Calculated properties

DD-PBE0 on HSE06 geometries run on quartz (silicon dioxide) (P3221), S_O-Al_Si complex, charge +2, spin 1/2, about C1 symmetry, nucleus: S with 1 O at 1.58 Å and 1 Si at 2.35 Å, part of the defect and with the most spin finished: N↑ − N↓ in the atom's Voronoi cell = 0.754 electrons
r²SCAN run on ZB indium(III) phosphide, In_i, M_tot = 1 μ_B at q = +2, M_tot = 0 μ_B at q = +1 (remark: this method missed its lab check) finished: (+/2+) thermodynamic transition level above the valence band edge = 0.61 eV, (+/2+) thermodynamic transition level below the conduction band edge = 0.42 eV
r²SCAN run on ferroelectric orthorhombic hafnia, Ta_Hf-N_O complex, net charge +2, oxygen site of coordination number 3, defect symmetry C1 finished: N–O bond length at the defect = 1.550 Å, net integrated spin magnetization = 0 μ_B
rev-vdW-DF2 run on Sn_2 cluster on monolayer WS2, lowest-energy structure found, unreacted with the surface (remark: the same calculation in r2SCAN+rVV10 missed its lab check) finished: binding energy per atom relative to isolated adatoms (positive = bound) = 0.88 eV, single-atom removal energy, referenced to an isolated adatom on the surface = 1.77 eV
r2SCAN+rVV10 run on GaEt3 adsorbed on Si(110), with one H on each top Si atom, associative (non-dissociative) adsorption at 0.80 nm⁻² finished: d_min(Ga_ads···H_surf), nonbonded = 2.41 Å
GGA-PBEsol run on bare Rh(111), band of the symmetric In-C stretch of CH3 bonded to In (one mode per cell) at the reacting site after the step InMe3 → InMe2* + Me*, 1.0 nm² cell (remark: not checked against measurements; the product may have lower forms) finished: out-of-plane IR intensity per cell = 2.7 km/mol
transition-state theory on RPBE with rev-vdW-DF2's prefactor run on isolated Hf adatom on the bare RuAl(110) surface (remark: the same calculation in r2SCAN+rVV10 missed its lab check on barriers) finished: hop frequency per pathway in the easiest direction at 25 °C = 6.2e-10 s⁻¹, hop frequency per pathway in the easiest direction at 100 °C = 1.4e-05 s⁻¹, hop frequency per pathway in the easiest direction at 250 °C = 1.2 s⁻¹, hop frequency per pathway in the easiest direction at 400 °C = 690 s⁻¹
optB88-vdW on rev-vdW-DF2 geometries run on bare hexagonal La2O3(0001), ordered monolayer of the alcohol C10H5F17O (R-OH → RO* + H*, R = 1H,1H,2H,2H-perfluorodecyl, H* on a surface anion) (remark: not checked against measurements; a small difference, which magnifies errors; at one density or more, includes a rearrangement of the surface) finished: differential reaction energy per molecule from 2.49 to 2.99 molecules/nm² (negative = favorable) = -3.8 eV, differential reaction energy per molecule from 2.99 to 3.74 molecules/nm² (negative = favorable) = -2.8 eV
PBEsol ΔSCF on r2SCAN+rVV10 geometries run on hydroxylated monoclinic ZrO2(-111), with 4.5 bridging OH per nm², Si atom (in ClH2Si; bonded to 2 H and Cl, and to 2 O of the surface) of the adsorbed product of the step O-H* + SiH2Cl2 → O-SiH2Cl* + HCl, coverage 0.75 per nm² (remark: its lab check passed, but had no case like this; the product may have lower forms) finished: EB(Si 2p3/2) (adsorbate-free surface E_vac = 0, calibrated to one experimental line) = 106.03 eV
rev-vdW-DF2 run on pristine AlN(10-10), ordered monolayer of the amine C8H19N (R-NH2 → RNH2*, R = octyl), 2.59 molecules/nm², 2 per cell (remark: this kind of calculation missed its lab check; such changes were mostly too negative; protons moved, so the layer isn't quite the equation's product) finished: Φ_coated − Φ_uncoated (step in E_vac at zero band bending) = -0.95 eV
HSE06 ΔSCF on r2SCAN+rVV10 geometries run on hydroxylated α-Al2O3(0001), with 15.3 bridging OH per nm², C atom (in a molecule with no bond to the surface; bonded to 3 H and Pt; one of 3 alike) of intact adsorbed Pt(MeCp)Me3, coverage 0.73 per nm² (remark: not checked against measurements) finished: core-level C 1s binding-energy shift (relative to C bonded to 3 H and Pt in gaseous Pt(MeCp)Me3) = -0.66 eV
PBE0-D3(BJ) on r2SCAN+rVV10 geometries run on amorphous SiOₓ with x = 1.75 (modelled as Si40O70), reaction Si-Si + H2 → Si-H + H-Si of one molecule with one Si-Si bond, at one 2.37 Å bond picked for a low transition state and for a low product, with the attacked Si bonded to 3 O and 1 Si, and the leaving Si to 3 O and 1 Si at angles of 107°, 110° and 112° to the bond (remark: the glass is a bond-switching model) finished: calculated zone-center band gap of the bare supercell before adding the molecule = 6.54 eV, calculated Eg(Γ) of the cell in the reactant complex = 6.55 eV, calculated supercell bandgap at the Γ point in the transition state = 5.89 eV, calculated product-state energy gap of the cell at the Gamma point = 6.61 eV